Calculated properties

With r2SCAN+rVV10, we obtain for the (100) face of K3SeI (space group Pnma) a surface energy σ of 0.27 J m-2.
With r2SCAN, we obtain for Ba6GeO8 (space group Fm-3m) a volumetric mass density of 5.62 g/cm³, an E_hull (compound itself excluded from the hull) of 239 meV atom⁻¹ and an atomisation energy per atom of 5.10 eV atom⁻¹.